First-principles data

Crystal, Functional, Remark, Result
Pm-3m HfRu(110) on C2/c Ta2O5(110), r²SCAN+rVV10, -, minimum interfacial distance 2.11 Å; potential step due to the interface dipole 0.887 eV
MgS/CdS heterostructure (substrate: CdS(110)), HSE06 + spin-orbit coupling, -, ΔE_c (second layer relative to the first layer) -1.23 eV; ΔE_v (first layer relative to the second layer) -0.664 eV; calculated E_g(first layer) 4.00 eV; calculated E_g(second layer) 2.11 eV
film of Au (110) (Fm-3m) on Ca2Ta2O7 (110) (Fd-3m), r²SCAN+rVV10, -, minimum interfacial distance 2.23 Å; potential step due to the interface dipole 0.538 eV
film of Nb2GaC (10-10) (P6_3/mmc) on CdTe (110) (F-43m), r²SCAN+rVV10, -, minimum interfacial distance 2.60 Å; potential step due to the interface dipole -0.105 eV
vertical Cu2WS4/BiOBr heterostructure of monolayers, HSE06 with r²SCAN's spin-orbit shift, -, calculated E_g(bottom layer) 3.08 eV; calculated E_g(top layer) 2.48 eV
Cu3Sn (100) (Pmmn)/ScBO3 (10-11) (R-3c), r²SCAN+rVV10 with HSE06 band edges, this method failed a lab check: a barrier's change between two metals on one substrate, E_c − E_F at the interface 2.61 eV; E_F − E_v at the interface 3.71 eV
Nb5N6 (0001) (P6_3/mcm)/MgTe (10-10) (P6_3mc), r²SCAN+rVV10 with HSE06 band edges, this method failed a lab check: a barrier's change between two metals on one substrate, E_c − E_F at the interface 0.987 eV; E_F − E_v at the interface 2.13 eV
Ge2Sb2Te5 (0001) (P-3m1) deposited on InP (111)B (F-43m), r²SCAN+rVV10 with HSE06 band edges, -, ΔE_v (film relative to the substrate) 0.0686 eV; ΔE_c (film relative to the substrate) -0.980 eV
film of Ti5Si3 (10-10) (P6_3/mcm) on RbHoS2 (10-14) (R-3m), r²SCAN+rVV10, this method failed a lab check: work of separation, interface separation energy 1.65 J m-2
Ni3B (010) (Pnma)/Ba3Nb2O8 (0001) (R-3m), r²SCAN+rVV10 with HSE06 band edges, this method failed a lab check: a barrier's change between two metals on one substrate, E_c − E_F at the interface 1.73 eV; E_F − E_v at the interface 4.46 eV
Pt (100) (Fm-3m)/PtGeSe (010) (Pca2_1), r²SCAN+rVV10 with HSE06 band edges, this method failed a lab check: a barrier's change between two metals on one substrate, E_c − E_F at the interface 0.274 eV; E_F − E_v at the interface 0.624 eV
TiN (100) (Fm-3m)/SrAgP (10-10) (P6_3/mmc), r²SCAN+rVV10 with HSE06 band edges, this method failed a lab check: a barrier's change between two metals on one substrate, E_c − E_F at the interface 0.564 eV; E_F − E_v at the interface 0.379 eV